Computed values

We ran r2SCAN-D4//rev-vdW-DF2 on GeCl4(s) (molecular solid crystallizing in P21/c, primitive cell containing 4 formula units) (remark: the same calculation in rev-vdW-DF2 missed its lab check on differences between like compounds; melting and decomposition are ignored) and found that its log10 vapour pressure (Pa) at -100 °C is 0.6, its log10 vapour pressure (Pa) at -50 °C is 3.5, its log10 vapour pressure (Pa) at 0 °C is 5.2, its log10 vapour pressure (Pa) at 25 °C is 5.9 and its subl. temp. (VP = 1 mmHg) is 196 K.